DFT results

LaAgF4 (space group P4/mmm, #123)
functional: SCAN
remark: doubtful: it includes the strain energy of another functional's geometry
ΔEf: -3.31 eV per atom

CaThI6 (space group C2/m, #12)
functional: rev-vdW-DF2
remark: doubtful: it includes the strain energy of another functional's geometry
ΔEf: -1.68 eV per atom

ReRh2 (space group Immm, #71)
functional: DFT-r2SCAN
ΔEf: -0.14 eV per atom

Cu3Te2 (space group P4mm, #99)
functional: MS1
ΔEf: -0.05 eV per atom

SrSe2 (space group I4/mmm, #139)
functional: RPA@r²SCAN
remark: doubtful: it includes the strain energy of another functional's geometry
ΔEf: -1.39 eV per atom

Mo2PtAg (space group Pmm2, #25)
functional: SevenNet-0 (machine-learned potential)
ΔEf: 0.05 eV per atom

InGa3NSb3 (space group Cm, #8)
functional: DFT-HSE06
ΔEf: 0.20 eV per atom

Ti2VSi6 (space group C222, #21)
functional: PET-OMat-S (machine-learned potential)
ΔEf: -0.51 eV per atom

Ta5Nb3Se4 (space group I4mm)
functional: r²SCAN+D3(BJ)
ΔEf: -0.60 eV per atom

ZrTiN2 (space group R-3m, #166)
functional: DFT-PBEsol
ΔEf: -1.88 eV per atom

RuLiZn2 (space group P4/mmm, #123)
functional: DFT-HSE06
ΔEf: -0.21 eV per atom

LaYInCd (space group F-43m)
functional: SCAN+rVV10
ΔEf: -0.59 eV per atom